Computed values

compound  space group  method  spin-splitting energy ΔE (VB) [meV]  k-linear spin-splitting coefficient of the valence band [eV Å]  CB spin splitting [meV]  spin-splitting coefficient α for conduction electrons [eV Å]
La₂SiO₄(CN₂)  P1̄, triclinic  r2SCAN with spin–orbit coupling  0.00  0.00  0.00  0.00
Tl₂Ag₂ZrSe₄  C2/m, monoclinic  r2SCAN with spin–orbit coupling  0.00  0.00  0.00  0.00